First-principles data

With DFT-HSE06, we obtain for the (010) facet of monoclinic Ni2AuAgSn4 in No. 12 (10.2 Å slab) a density of states within about 0.2 eV of the Fermi level of 0.423 states/eV per atom. With mTASK, we obtain for P_N (site 6 of 8) in monoclinic Sc4GaAl3N8 in No. 8 (1 in every 24 substituted) a calculated widest gap near the Fermi level of 3.822 eV and a calculated gap between filled and empty levels of 3.822 eV.